DFT results

monoclinic zirconia (space group No. 14), C substituting for O, on the O site with 3 Zr neighbours at a mean 2.09 Å, net spin 1 μB at charge +5 and 0 μB at charge +4, in a metastable form at charge +4 | DD-r²SCAN (remark: it has rearranged away from the named sites; one charge is never the lowest (negative U); such values missed their lab check) | vertical emission energy if radiative (electron capture at charge +5) 1.19 eV | vertical photoionization energy (electron release from charge +4) 4.74 eV
a-Y₂Si₂O₇, one Ar atom | r²SCAN+rVV10 (remark: not checked against measurements; a learned potential made the glass; in some cells one of the path's saddles is unconfirmed, so the barrier may be too low, or a lower path may be missing) | barrier to permeation (highest point of the easiest path through the glass, relative to the free gas, median over 5 cells) 3.75 eV | barrier to permeation with zero-point energy (highest point of the easiest path through the glass, relative to the free gas, median over 5 cells) 3.78 eV | barrier to diffusion (highest point of the easiest path through the glass, relative to the lowest site, median over 5 cells) 3.16 eV | barrier to diffusion with zero-point energy (highest point of the easiest path through the glass, relative to the lowest site, median over 5 cells) 3.16 eV
a single Co adatom on Cu(110) under 3% of biaxial compression | transition-state theory on r²SCAN+rVV10 (remark: not checked against measurements) | rate per path of hopping in the second easiest direction (25 °C) 7.6e-11 s⁻¹ | rate per path of hopping in the second easiest direction (100 °C) 2.9e-06 s⁻¹ | rate per path of hopping in the second easiest direction (250 °C) 0.49 s⁻¹ | rate per path of hopping in the second easiest direction (400 °C) 380 s⁻¹
aqueous-phase Si–O bond breaking by H₃PO₄ in the Si(OH)₃-OC(O)CH₃ cluster modelling deposited SiO₂, 3 further explicit waters, etchant at 1 mol/L, associative path | B3LYP-D4/C-PCM (remark: this method missed its lab check) | Gibbs energy rise at 25 °C (between the two points that set ωB97M-V's barrier) 37.4 kJ/mol
elementary step cyclo[C(CHCH₂)CHCHCHCH]* → cyclo[C(CHCH)CHCHCHCH]* + H* on NiSi(010) with mixed Ni/Si termination (lattice setting b < a < c) | harmonic transition-state theory on optB88-vdW//rev-vdW-DF2 (remark: the same calculation in rev-vdW-DF2 missed its lab check on barriers) | log10 of the forward rate constant in s⁻¹ (200 °C) -4.0 | log10 of the forward rate constant in s⁻¹ (300 °C) -1.0 | log10 of the forward rate constant in s⁻¹ (400 °C) 1.1 | log10 of the backward rate constant in s⁻¹ (300 °C, per site at unit coverages) 3.5
Ga-Zn-O in the amorphous phase (Ga:Zn at. ratio 1:5), O atom (bonded to 1 Ga and 2 Zn; 3.27 Å from the defect) at interstitial H (charge +1; as a hydroxyl; nearest metals Zn at 2.4 Å, Zn at 2.5 Å, Zn at 2.5 Å, Zn at 2.6 Å and Zn at 2.8 Å) | LAK on r²SCAN geometries (remark: such values missed their lab check; a learned potential made the glass; includes a lasting rearrangement of the glass) | quadrupole coupling C_Q of ¹⁷O 3.35 MHz
(100)-oriented LiF surface, reaction Li* + F* + Hdmae(g) → Li(dmae)* + HF(g) (dmae = 2-dimethylaminoethoxide) at a top Li atom (originally bonded to 5 F), 1.18 nm² cell | HSE06-D3(BJ)//r²SCAN+rVV10 (remark: not checked against measurements) | reaction energy of the ligand's uptake 0.43 eV
(001)-oriented SnF₄ surface, reaction Sn(CH3CN)* + 4 F* → Sn vacancy + SnF4(CH3CN)(g) at a top Sn atom (originally bonded to 6 F), 1.65 nm² cell | RPBE//r²SCAN+rVV10 (remark: not checked against measurements) | desorption energy of the etch product 1.70 eV
acetic-acid-assisted wet-etch step in which water cleaves the Si-O bond of Si(OSiH₃)₂F-OSiH₃, a cluster representing SiO₂, 3 further explicit waters, etchant at 1 mol/L, an alternative to the lowest path found, associative path | LC-ωPBE-D3(BJ)/SMD//B3LYP-D4 (remark: this method missed its lab check) | Gibbs energy barrier at 25 °C (largest rise from the reactants or any minimum reached first) 59.3 kJ/mol
amorphous HfO2 with 6.7 F per nm², C atom (bonded to H and 3 F) of intact adsorbed CHF3, coverage 0.84 per nm² | HSE06 ΔSCF on r²SCAN+rVV10 geometries (remark: its lab check passed, but had no case like this; one small patch, and a learned potential made the glass; the surface is metastable, as it has a lower form; less sure, as electrons probably drifted into a level that the hole pulls down) | core-level C 1s binding energy (from the vacuum level of the adsorbate-free surface, calibrated to one measured line) 298.77 eV
the reaction SiHCl* → SiCl* + H* on Rh(100) | r²SCAN+rVV10//rev-vdW-DF2 (remark: not checked against measurements) | reaction energy (each species adsorbed separately) -1.34 eV
In-Zn-O in the amorphous phase (In:Zn at. ratio 1:5), O atom (neighbours Zn at 2.07 Å (which has 4 O), In at 2.11 Å (4 O), In at 2.12 Å (4 O), Zn at 2.23 Å (4 O); 2.32 Å from the defect) at an O vacancy (charge +2; the missing O was bonded to 3 In and 1 Zn; nearest metals In at 2.3 Å, In at 2.4 Å, In at 2.7 Å, Zn at 2.8 Å and Zn at 3.2 Å) | LAK on r²SCAN geometries (remark: such values missed their lab check; a learned potential made the glass) | quadrupole coupling C_Q of ¹⁷O 4.29 MHz | field-gradient asymmetry η 0.29
In-Ga-O in the amorphous phase (In:Ga at. ratio 1:2), O atom (bonded to 3 Ga at 1.82 to 2.02 Å), defect-free, quenched sample 3 | r2SCAN (remark: such values missed their lab check; a learned potential made the glass) | quadrupole coupling C_Q of ¹⁷O 4.86 MHz | field-gradient asymmetry η 0.47
gaseous CoCp(C4H6), name: (butadiene)(cyclopentadienyl)cobalt | ωB97X-D3(BJ) | shortest Co-C distance (center to ligand) 1.964 Å | longest Co-C distance (center to ligand) 2.103 Å | C4H6-Co-Cp angle 174 degrees
the gas-phase protolysis TaCl2F3 + HCl → TaCl3F2 + HF | PW6B95-D3(BJ)//ωB97X-D3(BJ) (remark: the same calculation in ωB97M-V missed its lab check on activation energies; the saddle lies below the separated products) | activation enthalpy at 298 K (from separated reactants, singlet path) 19.9 kJ/mol
amorphous Al₂O₃/amorphous SiO₂ heterostructure, added F atom (bonded to 2 Al at 1.90 to 1.91 Å with an angle of 169°; 2.9 Å into the amorphous Al2O3 from the interface) at an O vacancy with added 2 F (charge 0; 1.8 Å into the amorphous Al2O3 from the interface) in a stack | r²SCAN ΔSCF on HSE06 geometries (remark: atoms' shifts narrowly missed their lab check; one small model of the interface; includes a wider rearrangement of the stack) | core-level F 1s binding energy (from the valence band maximum of amorphous Al2O3, calibrated to one measured line) 684.70 eV
the reaction 5 TiCl4(g) + 32 SiHCl3(g) → Ti5Si3(s) + 29 SiCl4(g) + 16 H2(g) | RPBE//rev-vdW-DF2 (remark: this method missed its lab check, putting depositions too far uphill) | electronic reaction energy 6.05 eV | reaction free energy with each gas at 1 bar (200 °C) 4.30 eV | reaction free energy with each gas at 1 bar (300 °C) 4.05 eV | reaction free energy with each gas at 1 bar (400 °C) 3.80 eV
BAs (F-43m) with Si on 3.12% of the B sites (1.1×10²¹ cm⁻³), periodic array of neutral dopants, at the undoped r2SCAN lattice, no spin-orbit coupling | HSE06 on r²SCAN geometries (remark: this method missed its lab check) | calculated change in the band gap on doping (between the host-like band edges) -0.090 eV
Ge(110), with one F on each top Ge atom, etch step (*Ge)(*GeF)GeF2 + HCl(g) → (*Ge)GeClF2 + *GeHF (HCl breaking the Ge-Ge chain bond; once the site has reacted with 1 F2), 1.36 nm² cell | transition-state theory on HSE06-D3(BJ)//r²SCAN+rVV10 (remark: r2SCAN+rVV10 missed its lab check on barriers) | log10 of the rate of crossing the barrier in s⁻¹ (from the gas at 1 Torr, per free site, 25 °C) -17.2 | log10 of the rate of crossing the barrier in s⁻¹ (from the gas at 1 Torr, per free site, 250 °C) -8.4 | log10 of the rate of crossing the barrier in s⁻¹ (from the gas at 1 Torr, per free site, 600 °C) -3.5 | log10 of the rate constant of crossing the barrier in s⁻¹ (from the adsorbed state, 25 °C) -12.5 | log10 of the rate constant of crossing the barrier in s⁻¹ (from the adsorbed state, 250 °C) -1.7 | log10 of the rate constant of crossing the barrier in s⁻¹ (from the adsorbed state, 600 °C) 4.0
Mo(110) surface with θ_O = 0.5 ML in threefold hollow sites and (2×1) order, one impact of a neutral 50 eV Ar atom, incident at 75° from the normal, on a line that passes 1.77 Å from O 1.1 Å above the top and 0.94 Å from O 1.1 Å above the top, slab at 0 K, depths below the host's highest atom, negative above it | r²SCAN molecular dynamics (remark: one trajectory, not a mean) | gain in potential energy (at 0.8 fs) -0.02 eV | gain in potential energy (at 5 fs) -0.01 eV | gain in potential energy (at 9.2 fs) -0.01 eV | gain in potential energy (at 13.4 fs) -0.02 eV | gain in potential energy (at 17.6 fs) -0.04 eV | gain in potential energy (at 21.7 fs) -0.04 eV
CH₃CCHC(CH₃)O(ads) → CH₃CCHCCH₃(ads) + O(ads) on Al-terminated Ni₂Al₃(101̄1) | rev-vdW-DF2 (remark: not checked against measurements) | reaction energy (each species adsorbed separately) -1.53 eV
reaction SiH₃N(CH₃)₂* → SiH₂N(CH₃)₂* + H* on Si-terminated NbSi₂(101̄2) precovered with 3.9 N(CH₃)₂ per nm², 1.53 nm² cell | harmonic transition-state theory on optB88-vdW//rev-vdW-DF2 (remark: the same calculation in rev-vdW-DF2 missed its lab check on clean surfaces' barriers; an adsorbed state may be short-lived; the layer rearranges into a higher form than its reference, and a lower one may exist; getting through the layer probably has a higher barrier; no saddle, as the path falls straight to the products; may be too fast, as any rise to the separated fragments isn't counted) | log10 of the forward rate constant in s⁻¹ (200 °C) 8.5 | log10 of the forward rate constant in s⁻¹ (300 °C) 8.7 | log10 of the forward rate constant in s⁻¹ (400 °C) 8.9
gas-phase reaction Ti(CH₃O)₃F + CH₃OH → Ti(CH₃O)₄ + HF | r²SCAN-D4//ωB97X-D3(BJ) (remark: the same calculation in ωB97M-V missed its lab check on transition metals' reaction enthalpies) | reaction enthalpy at 298 K 48.8 kJ/mol
aqueous cleavage of the Si-H bond of SiH(NH2)2-H (a cluster model of hydrogen-rich nitride or polysilazane) by water, 3 further explicit waters, in pure water, associative path | r²SCAN-D4/SMD//B3LYP-D4 (remark: this method missed its lab check; another path, with a much lower barrier, may be taken instead) | Gibbs energy barrier at 25 °C (largest rise from the reactants or any minimum reached first) 66.6 kJ/mol | log10 of the Eyring rate per bond in s⁻¹ (25 °C, in pure water) 1.1